DFT results

We ran DFT (PBEsol) on the (001) surface of Ir-Rh compound Ir$_{4}$Rh$_{3}$ (I4/mmm) (13.3 Å film) and found that its density of states within about 0.2 eV of the Fermi energy is 1.058 states/eV per atom.
We ran r2SCAN+SOC on the (110) surface of Nb-Ru-Rh-Al compound NbRuRhAl (P4mm) (6.3 Å film) and found that its density of states within about 0.2 eV of the Fermi energy is 0.527 states/eV per atom.
When the (101) surface of Mg4NiCu (P4/mcc) (4.0 Å film) is calculated with TM (remark: doubtful), the density of states within about 0.2 eV of the Fermi energy is 0.540 states/eV per atom.
When the (110) surface of Sc-Ru-Al compound Sc$_{3}$Ru$_{2}$Al (P4/mmm) (4.6 Å film) is calculated with HSE06 hybrid DFT (remark: doubtful), the density of states within about 0.2 eV of the Fermi energy is 0.419 states/eV per atom.
We ran HISS on the (100) surface of ZrIn2Al (I4/mmm) (4.1 Å film) (remark: doubtful) and found that its density of states within about 0.2 eV of the Fermi energy is 0.563 states/eV per atom.
We ran HSE06 hybrid DFT on a slab cut parallel to the (100) plane of Ni$_{2}$Si (nickel silicide) (about 8 Å thick, with Pd for the outermost Ni) and found that its density of states within about 0.2 eV of the Fermi energy is 0.220 states/eV per atom.
When the Co-Ga compound Co$_{3}$Ga$_{2}$ (P4/mmm) is calculated with HSE03 (remark: doubtful: the cells may be in different spin or electronic states, so their differences needn't come from the stated change), the density of states within about 0.2 eV of the Fermi energy is 0.374 states/eV per atom, the spin polarization near the Fermi level is -16.29 % and the highest spin moment of any atom is 2.276 Bohr magnetons.
We ran DFT-LDA on SrRhGa (P4/nmm) and found that its density of states within about 0.2 eV of the Fermi energy is 0.299 states/eV per atom.
When the Nb-Au compound NbAu$_{2}$ (Cmcm) is calculated with SOGGA, the density of states within about 0.2 eV of the Fermi energy is 0.587 states/eV per atom.
When BaLaPd2Sb2 (P-3m1) is calculated with HSE06 hybrid DFT, the density of states within about 0.2 eV of the Fermi energy is 0.242 states/eV per atom.
When the Sc$_{3}$AsTe (100) surface (P2$_{1}$/m) (6.4 Å film) is calculated with r2SCAN+SOC, the density of states within about 0.2 eV of the Fermi energy is 1.074 states/eV per atom.
When the (001) surface of YCu3P2 (C2/m) (12.7 Å film) is calculated with HSE06 hybrid DFT, the density of states within about 0.2 eV of the Fermi energy is 0.139 states/eV per atom.
When the (110) surface of Ca$_{4}$In$_{2}$O (calcium indium oxide) (I4$_{1}$/amd) (8.6 Å film) is calculated with r2SCAN meta-GGA, the density of states within about 0.2 eV of the Fermi energy is 0.414 states/eV per atom.
We ran BEEF-vdW on the (110) surface of Ti-Ta-Fe compound Ti$_{2}$TaFe (P4/mmm) (10.5 Å film) and found that its density of states within about 0.2 eV of the Fermi energy is 0.983 states/eV per atom.
We ran DFT (PBEsol) on the 3C-Ag (311) surface (12.2 Å film) and found that its density of states within about 0.2 eV of the Fermi energy is 0.269 states/eV per atom.
We ran DFT (PBEsol) on the (100) surface of SrNi2Ga2 (P4/nmm) (6.3 Å film) and found that its density of states within about 0.2 eV of the Fermi energy is 0.509 states/eV per atom.